Computed values

Compound, Case, Functional, Remark, Result
isolated slab with 5 metal-atom layers built from bulk P21/c Hf0.5Zr0.5O2 in the (111) orientation, "Hf and Zr in alternate planes, at -1.5% biaxial strain, bare", r2SCAN+rVV10, not checked against measurements, effective coordination number (ECoN) of cation layer 1 from the higher-vacuum-level surface 5.6; effective coordination number (ECoN) of cation layer 2 from the higher-vacuum-level surface 6.7; effective coordination number (ECoN) of cation layer 3 from the higher-vacuum-level surface 6.7; effective coordination number (ECoN) of cation layer 4 from the higher-vacuum-level surface 6.7; effective coordination number (ECoN) of cation layer 5 from the higher-vacuum-level surface 5.6
Pca2_1 HfO2 (010) slab in vacuum (6 cation layers), "polar axis c, 2×1 cell, bare", r2SCAN+rVV10, not checked against measurements, effective coordination number (ECoN) of cation layer 1 from the higher-vacuum-level surface 5.1; effective coordination number (ECoN) of cation layer 2 from the higher-vacuum-level surface 6.5; effective coordination number (ECoN) of cation layer 3 from the higher-vacuum-level surface 6.8; effective coordination number (ECoN) of cation layer 4 from the higher-vacuum-level surface 6.8; effective coordination number (ECoN) of cation layer 5 from the higher-vacuum-level surface 6.5; effective coordination number (ECoN) of cation layer 6 from the higher-vacuum-level surface 5.1
nonpolar o-phase (Pbcn) ZrO2 (001) film with 4 layers of metal ions and vacuum on both sides, "indexed on a 5.0 × 5.6 × 5.2 Å cell, bare", r2SCAN+rVV10, "not checked against measurements; the Pbcn crystal isn't quite a minimum; the film left that phase as it relaxed, and what it became depends on the search", "effective CN in cation plane 1, numbered from the surface inward and averaged over both faces 4.9; effective CN in cation plane 2, numbered from the surface inward and averaged over both faces 5.8"